We ran B3LYP-D4/C-PCM with 12 explicit outer waters on the aqueous species Rh(NH3)4(H2O)2³⁺ (S = 0 state in an octahedral environment) and found that its average Rh–N(NH₃) bond distance is 2.063 Å, its average Rh–OH₂ bond length is 2.104 Å, its number of hydrogen bonds donated to outer-sphere water molecules is 11 and its nHB accepted from outer-shell waters is 1.
We ran r2SCAN on rutile GeO2 (P42/mnm) containing 2.2×10²¹ cm⁻³ substitutional Ta on Ge sites (6.25% site fraction) (periodic dopants in charge state q = 0, undoped lattice parameters from r2SCAN, w/o SOC) (remark: the same calculation in HSE06 missed its lab check; dopant states pin the Fermi level, so the carrier count is an estimate) and found that its EF relative to the VB edge is 3.129 eV and its blue shift of the absorption edge is 0.734 eV.
When the etch step (*Si)2(*SiCl)SiCl + Cl(g) → (*Si)2SiCl2 + *SiCl• (Cl• breaking the Si-Si dimer bond; biaxially strained by -2%) on (2×1)-reconstructed Si(100) carrying one Cl on every dimer atom (simulation cell with a 1.14 nm² cross-section parallel to the surface) is calculated with RPBE//r2SCAN+rVV10 (remark: r2SCAN+rVV10 missed its lab check on barriers; a barrierless path may exist; semilocal DFT tends to lower or remove radicals' barriers; the saddle may be that of another motion; without the halogen atom's spin-orbit coupling), the energy of the TS referenced to the separated reactants is 0.14 eV.
We ran PBEsol on r2SCAN geometries on amorphous SiOₓ (x = 1.75) containing one interstitial Co atom (charge state +2, EF at midgap, averaged over the lowest-energy site of each cell) (remark: not checked against measurements; the glass is a bond-switching model) and found that its incorporation energy with respect to bulk Co is 6.10 eV and its solution energy relative to a free cobalt atom is 0.28 eV.
We ran PBEsol on r2SCAN geometries on Ti on Ni's site in amorphous Ni55W45 (mean over sites) (remark: not checked against measurements; a learned potential made the glass; only 2 sites gave a value; sites were chosen for an easy hop of the host's atom) and found that its solute–vacancy binding energy for an adjacent Ni vacancy (positive = attraction) is 0.00 eV.
When a palladium interstitial defect in zircon-type ZrSiO4 is calculated with r2SCAN (remark: the spin is unsure; a lower state may be missing), the μ_Pd in the PAW sphere at defect charge state q = +3 is 0.56 μ_B, the μ_Pd in the PAW sphere at defect charge state q = +1 is 0.69 μ_B and the μ_Pd in the PAW sphere at defect charge state q = -3 is 0.03 μ_B.
When a ruthenium interstitial defect in InAlP2 (P-4m2) is calculated with r2SCAN, the QTAIM charge of the Ru atom with the defect in the +2 charge state is 0.01 e, the QTAIM charge of the Ru atom with the defect in the +1 charge state is -0.16 e, the QTAIM charge of the Ru atom with the defect in the 0 charge state is -0.32 e, the QTAIM charge of the Ru atom with the defect in the -1 charge state is -0.53 e and the QTAIM charge of the Ru atom with the defect in the -2 charge state is -0.67 e.
We ran r2SCAN on O diffusion along the coincidence interface of Ir(111) with O-terminated α-quartz SiO2(0001) (matched at 13:4 surface cells, rotated by 13.9°, SiO2 strained by -0.4% and -0.4%) (remark: this method missed its lab check; an idealized interface; metastable, as the host can rebuild around the defect) and found that its E(O_i) − E(most stable O state there) is 0.00 eV.
When a Zn atom (bonded to 4 O; 3.19 Å from the defect) at an O vacancy with one H 4.4 Å away (charge -1; as H on metal; the missing O was bonded to 2 In and 2 Zn; the metals nearest to the vacant site are In at 1.8 Å, In at 2.0 Å, Zn at 2.2 Å, Zn at 3.2 Å and In at 3.5 Å) in amorphous In-Zn mixed oxide with a molar In-to-Zn ratio of 2:1 is calculated with HSE06 on r2SCAN geometries (remark: such values missed their lab check; a learned potential made the glass; the structure isn't a minimum in HSE06; it may ionize in a larger cell; metals trap two of the electrons, and in HSE06 such forms are almost never as stable as charge +1), the zinc-67 quadrupolar coupling C_Q is 8.5 MHz.
When polar Pca2₁ HfO2 with cation-site fractions of 6.25% Sr and 6.25% W (cell relaxed to zero stress, single Hf28Sr2W2O64 SQS, all units switched together via the tetragonal structure) is calculated with LDA (remark: not checked against measurements), the ferroelectric switching barrier is 38.1 meV per formula unit, the ΔE between final and initial polarization states, E_final − E_initial, with dopants kept on their original sites is -11.8 meV per formula unit and the spontaneous polarization Ps (half the switched charge along c) is 54.8 μC/cm2.
We ran r2SCAN+rVV10 on a shorted capacitor of polar (Pca21) Hf0.5Zr0.5O2 (001) between W(110) electrodes (8 cation planes thick, ordered alloy, bcc W strained to fit the film, abrupt single-domain model, polarization counted from cubic fluorite, polarized from bottom to top, with one added O atom between cation planes 3 and 4 from the bottom, one per 79 Å², neutral cell, planes counted from the interface that the polarization points away from) (remark: not checked against measurements) and found that its band shift due to the defect at cation plane 1, relative to EF is 0.01 eV, its band shift due to the defect at cation plane 2, relative to EF is -0.04 eV, its band shift due to the defect at cation plane 3, relative to EF is -0.06 eV, its band shift due to the defect at cation plane 4, relative to EF is -0.07 eV, its band shift due to the defect at cation plane 5, relative to EF is 0.00 eV and its band shift due to the defect at cation plane 6, relative to EF is 0.01 eV.
We ran HSE06 on r2SCAN geometries on the recoil ejection of Hf from the surface of initially clean m-HfO2(-111) carrying 0.8 added HF per nm² (outward kick perpendicular to the surface on the Hf atom (6 Hf-O plus 1 Hf-F surface bonds, 1.71 Å below the top atom), 1.31 nm² supercell at 0 K) (remark: not checked against measurements) and found that its unrelaxed removal energy of neutral Hf (all atoms fixed) is 26.31 eV.
We ran PBEsol on a random distribution of Ni on the Ti sublattice of TiSi2 (titanium disilicide) (Fddd) (Ti-site fraction 36%, overall site fraction 11.9/100) and found that its smallest nearest-neighbour separation between nickel atoms is 2.80 Å, its closest Ni···Ti contact is 2.81 Å, its closest Ni···Si contact is 2.26 Å, its smallest nearest-neighbour separation between titanium atoms is 3.02 Å, its closest Ti···Si contact is 2.46 Å and its smallest nearest-neighbour separation between silicon atoms is 2.35 Å.
We ran harmonic transition-state theory on optB88-vdW//rev-vdW-DF2 on the dissociation of adsorbed SiH2I2 into adsorbed SiH2I and I on the F-covered, Si-terminated Mo3Si(110) surface (14.8 F nm⁻²) (1.35 nm² of surface per periodic cell) (remark: the same calculation in rev-vdW-DF2 missed its lab check on clean surfaces' barriers; the layer has a lower arrangement that the search missed; the surface itself rearranges; counts from the reactant's rearranged layer; the top may be too high, as its layer is in a higher form than the reactant's; may include a further rebuilding of the surface; only an estimate, as no saddle converged) and found that its log10 γ (reaction probability per gas-phase collision with the surface, no blocking by the layer, 300 °C) is -23.4.
We ran PBEsol on rescaled r2SCAN geometries on a free-standing 1.53 nm thick (111) film of Al2Sc (Fd-3m) (13 atomic layers, both faces Al-terminated and cut 1.64 Å above the next Sc layer, 300 K, current along [10-1]) (remark: not checked against measurements) and found that its ballistic conductance divided by width (Gb/W) is 7.97 G₀/nm, its specific ballistic conductance Gb/A is 0.406 ×10¹⁵ S/m², its ballistic conductance per unit area relative to bulk is 0.745 and its σ/σ_bulk (same constant τ) is 0.639.
When the band of the Mo-O stretch of O bonded to Mo and Zr (the higher in wavenumber of 2 such; one mode per cell) at the reacting site after the step MoO2Cl2 → MoO2Cl* + Cl* on m-ZrO2(-111) surface without adsorbates (cell covering 1.3 square nanometres) is calculated with r2SCAN+rVV10 (remark: not checked against measurements; the product may have lower forms), the infrared band strength per cell for out-of-plane polarisation is 11 km/mol.
We ran ωB97M-V//r2SCAN+rVV10 on SiH3(NiPr2) adsorbed on Si0.5Ge0.5(100) with OH on the Si and H on the Ge of each dimer, on alternate sides of the row (molecular adsorbate, areal density 0.82 nm⁻²) (remark: not checked against measurements; one random arrangement of the alloy) and found that its adsorption energy, defined as E(adsorbate/surface) − E(surface) − E(free adsorbate) is -0.79 eV.
When the band of the antisymmetric C-H stretch of CH3 bonded to Si (6 modes per cell) at the reacting site after the step O-H* + SiMe3(NMe2) → O-SiMe3* + HNMe2 on β-phase Si3N4 (0001) surface with areal densities of 6.0 OH/nm² and 6.0 NH/nm² (cell covering 1.5 square nanometres) is calculated with PBEsol (remark: not checked against measurements; the product may have lower forms), the infrared band strength per cell for out-of-plane polarisation is 5.8 km/mol.
We ran r2SCAN+rVV10 on rev-vdW-DF2 geometries on an ordered monolayer of the thiol C12H26S (R-SH → RS* + ½ H2, R = dodecyl) on unfunctionalized RuAl(110) (remark: this kind of calculation missed its lab check; r2SCAN+rVV10's magnetism here may be an artefact) and found that its surface density that minimises the energy per adsorbed molecule (3.19, 3.99 and 5.32 compared) is 3.99 molecules/nm².
We ran ωB97X-D3(BJ) on the exit-channel complex of the protolysis ReF6(g) + H2O2(g) → Re(OOH)F5(g) + HF(g) (spin doublet) and found that its d(H–F) for the bond formed by the reaction is 0.95 Å and its MBO(H–F) for the bond formed during the reaction is 0.88.
We ran r2SCAN molecular dynamics on the recoil ejection of F from the surface of germanium (100) (clean p(2×2) asymmetric-dimer starting surface, HF uptake 0.8 nm⁻²) (outward normal impulse on an outermost fluorine atom bound to 1 surface germanium atom, 1.28 nm² simulation cell at 0 K) (remark: not checked against measurements) and found that its outward E_kin of F after escape (estimate for 5.239 eV recoil) is 0.13 eV and its outward E_kin of F after escape (estimate for 7.122 eV recoil) is 2.12 eV.
We ran DD-r2SCAN on a magnesium–hafnium defect pair (Mg_{Al}–Hf_{Al}) in alpha-aluminum(III) oxide (most favourable atomic arrangement for each defect charge) (remark: the supercell may bias an open shell's anisotropy; not checked against measurements) and found that its min eig(Pij), elastic dipole tensor, q = +1, EF − E_VBM = 0 (positive for expansion) is 24.3 eV, its intermediate principal value of the elastic dipole tensor (positive = expansive) for charge state +1, Fermi level at the VBM is 25.4 eV and its largest elastic dipole eigenvalue at charge +1, Fermi energy at the valence-band maximum (positive if the lattice expands) is 29.7 eV.
We ran RPBE//r2SCAN+rVV10 on the hydroxylated MgO(111) surface (13.1 bridging OH per nm²) after adsorption of 6.6 HCl per nm² (simulation cell with a 0.92 nm² cross-section parallel to the surface) (remark: a rebuilt layer, which a real surface needn't reach) and found that its vacuum-level shift ΔE_vac from the unmodified surface, with the slab-interior potential as reference is 3.80 eV.
When one Ne atom in vitreous Al3O3N (at one cell's bottleneck, in a ring of 6 Al, 3 N and 3 O atoms, centred 1.12 Å from the nearest atom of the undisturbed glass, closest contact Ne to Al 2.12 Å) is calculated with transition-state theory on r2SCAN+rVV10 (remark: not checked against measurements; a learned potential made the glass; bonds of the glass change; the top is approximate, as no saddle converged; uncertain by an order of magnitude or more; a real film may be far more permeable), the log10 permeability coefficient (mol m⁻¹ s⁻¹ Pa⁻¹) for that cell at 25 °C, dilute gas is -73.1, the log10 permeability coefficient (mol m⁻¹ s⁻¹ Pa⁻¹) for that cell at 200 °C, dilute gas is -51.2 and the log10 permeability coefficient (mol m⁻¹ s⁻¹ Pa⁻¹) for that cell at 400 °C, dilute gas is -40.1.